We ran PBEsol ΔSCF on r2SCAN+rVV10 geometries on a C atom (bonded to H, 2 C and Ru; one of 5 alike) of intact adsorbed RuCp2 on clean (10-10) surface of AlN (surface concentration Γ = 1.08 nm⁻²) (remark: not checked against measurements; partly dissociated, with a bond stretched by over 18%) and found that its core-level C 1s binding-energy shift (relative to C bonded to H, 2 C and Ru in gaseous RuCp2) is 0.55 eV.

We ran r2SCAN+rVV10 on the reaction O-Hf(MeCp)2(OMe)* + H2O → O-Hf(MeCp)2(OH)* + MeOH (co-reactant's ligand exchange; following O-H* + Hf(MeCp)2Me(OMe) → O-Hf(MeCp)2(OMe)* + CH4; the grafted Hf is bonded to one O of the surface) on hydroxylated monoclinic HfO2(-111), with 2.3 terminal OH and 2.3 bridging OH per nm² (1.31 nm² cell) and found that its zero-point vibrational energy (ZPVE) correction to the barrier height, measured from the adsorbed state is -0.06 eV, its ΔZPE of the transition state relative to the separated reactants is 0.08 eV, its zero-point energy correction to the adsorption energy before reaction is 0.14 eV and its change in zero-point energy from the separated reactants to the separated products is 0.04 eV.